crystal; symmetry; case; functional; remark; result; experiment
Mn-alloyed Al(111), with a top-layer Mn fraction of 0.25; -; -; r2SCAN+rVV10; the added element's arrangement is assumed; work function 4.12 eV; -
tetragonal MoSi2; I4/mmm, no. 139; (001) cleavage through a layer of substitutional Ni on Mo sites, C11b-type structure, Ni coverage 2.44 nm⁻² (1 per 4 in-plane primitive cells), neutral supercell, cut across a 1.33 Å interplanar gap, both faces Si-terminated, Ni on the post-cleavage relaxed surface; r²SCAN; -; work function (of the face with Ni) 4.82 eV; -
cubic TiN; Fm-3m, no. 225; (3 3 2) facet, bulk-terminated steps on Ti-terminated (111) terraces, most stable edge termination in PBEsol at chemical potentials midway between the elemental limits, lowest-coordinated atom Ti (CN = 3), N excess of 0.67 per step period versus bulk plus terraces; LDA on rescaled PBEsol geometries; not checked against measurements; work function 4.48 eV; TiN (Fm-3m): work function 4.7 eV
cubic Co; Fm-3m, no. 225; (2 2 1) facet, vicinal to (111), no surface reconstruction; RPBE on rescaled PBEsol geometries; not checked against measurements; work function 4.41 eV; Co (fcc, Fm-3m): work function 5 eV
Pt(111) under 3% of biaxial tension; -; -; r2SCAN+rVV10; the slab's magnetism may be an artefact; work function 5.69 eV; -
cubic Ir; Fm-3m, no. 225; (13 11 -1) face, vicinal to (110), no surface reconstruction; r2SCAN+rVV10 on rescaled PBEsol geometries; not checked against measurements; work function 5.02 eV; -
cubic AlN; F-43m, no. 216; (1 0 0) facet, slab thickness 19.7 Å, surface cell 1×1, ions relaxed, plane spacing d = 1.09 Å at the cut, as-cut terminations N and Al; r²SCAN; may depend on the slab's thickness; "work function (on the side cut with N outermost) 6.95 eV; work function (on the side cut with Al outermost) 5.16 eV"; -
tetragonal RuO2; P4_2/mnm, no. 136; (0 0 1) facet, rutile-type structure, 15.5 Å thick slab relaxed in the 1×1 surface cell, cut between atomic planes 1.55 Å apart, Ru and O outermost on both sides; r²SCAN; -; work function 4.42 eV; RuO2 (P42/mnm): work function 4.9 eV